At the PBEsol ΔSCF on r2SCAN+rVV10 geometries level, a surface Mo atom (bonded to 10 Mo, and to Br of the adsorbate; level with the adsorbate-free surface's top heavy atom; one of 3 alike) beside adsorbed atomic Br on adsorbate-free Mo(110) (coverage 0.89 per nm²) shows a core-level Mo 3d5/2 binding energy (from the Fermi level, calibrated to one measured line) of 227.71 eV and a core-level Mo 3d5/2 binding-energy shift (relative to the substrate's own line) of -0.19 eV.